Formula & Space group & Case & Functional & Result \\
\hline
Zn3O4 & No. 227 & +2.4% biaxial strain in the (111) plane & GGA-PBEsol & lattice parameter a 8.481 angstrom; mass per unit volume 5.674 g cm⁻³; mean NN distance 1.984 angstrom; minimum first-shell distance around Zn 1.946 angstrom; maximum first-shell bond length around zinc 2.052 angstrom; strain component in the direction normal to (111) -2.231 % \\
Ag3Pd & No. 65 & - & LDA & mean atomic volume 15.5 A^3/atom \\
AlGaIn2O6 & No. 8 & - & LDA & electron effective mass m* 0.22 mₑ \\
NaSb & P21/c & -2.4% biaxial strain in the (100) plane, other dimensions held & PET-MAD-S 1.6+D3(BJ) (machine-learned potential) & strain energy 6.672 meV atom⁻¹; average in-plane normal stress (+ tensile, − compressive) -1.688 GPa \\
HfSSe & No. 156 & -1.5% uniaxial strain along [1-100] & HSE06@PBE & calculated VBM–CBM gap 1.15 eV \\
CdKI3 & No. 221 & at 6 GPa & GGA-PBEsol & density of states within about 0.2 eV of the Fermi energy 0.186 states/eV per atom \\
NiCoMn & No. 156 & - & PET-OMat-S (machine-learned potential) & formation energy from the elements 0.05 eV/atom \\
Cu3F2Br4 & No. 139 & - & GGA-PBE & mean atomic volume 23.4 A^3/atom \\